Computed values

formula	system	method	remark	net Ir gain per ALD cycle at a substrate temperature of 300 °C [atoms/nm²]	net Ir gain per ALD cycle at a substrate temperature of 400 °C [atoms/nm²]
thermally activated ALD of Ir on iridium (211) with an Ir(hexafluoroacetylacetonato)(CO)2 half-cycle followed by the H2O half-cycle	doses: 10 Pa for 2 s then 100 Pa for 10 s, with 5 s purges, hfac: hexafluoroacetylacetonate	a mean-field microkinetic model on RPBE//rev-vdW-DF2 (worse than guessing on published processes)	this model missed its lab check; every site acts as a step edge in the model; the precursor already loosens a ligand as it lands; the model has no sink for the precursor's carbon, so any that stays limits growth; self-limited growth	3.3	2.7